Calculations on tetragonal Ag<sub>5</sub>Au<sub>4</sub> (I4/mmm) with EAM (force field) yield a frequency of the lowest Γ-point optical mode (negative values denote imaginary frequencies) of 70.88 1/cm.